Calculated properties

Compound & Case & Functional & Remark & Lasting energy change (of the relaxed slab and whatever left it, at rest, over the untouched slab and the free projectile) [eV] \\
\hline
H-saturated Si(111) (one H per top Si) after 5.2 nm⁻² of exchange, Cl replacing H & one impact of a neutral 25 eV Ar atom, 0° incidence (along the normal), aimed 0.1 Å from the top Si atom, passing an H 1.5 Å above the top at 0.10 Å and an Si at the top at 0.10 Å, slab temperature 0 K & r2SCAN & not checked against measurements; one trajectory, not a mean & 9.24 \\
α-quartz SiO$_2$(0001) with 9.7 geminal silanols per nm² after 9.7 OH per nm² were exchanged for F & one impact of a neutral 50 eV Ar atom, incident along the surface normal, on a trajectory passing 1.19 Å from the F atom 1.3 Å above the top and 1.39 Å from the Si atom at the top, substrate at 0 K & r2SCAN & not checked against measurements; one trajectory, not a mean & 4.03 \\
pristine Ru(0001) & one impact of a neutral 50 eV Ar atom, θ$_i$ = 0° from the normal, aim point 0.1 Å off the topmost Ru, impact parameter b = 0.10 Å (top Ru) and 1.48 Å (Ru, 2.0 Å deep), T$_{slab}$ = 0 K & PBEsol on r2SCAN geometries & not checked against measurements; one trajectory, not a mean & 9.53 \\
Mo(110), with half a layer of O in threefold hollows (2×1) & one impact of a neutral 50 eV Ar atom, incident along the normal, on a line that passes 0.97 Å from Mo 0.1 Å below the top and 1.70 Å from Mo at the top, slab at 0 K & RPBE on r2SCAN geometries & not checked against measurements; a longer run might end differently; one trajectory, not a mean & 0.28 \\
single WSe$_2$ sheet & one impact of a neutral 50 eV Ar atom, normal incidence, impact parameter 1.12 Å to a topmost Se and 1.16 Å to W at 1.7 Å below the top, T = 0 K & r2SCAN & not checked against measurements; a longer run might end differently; one trajectory, not a mean & 15.28 \\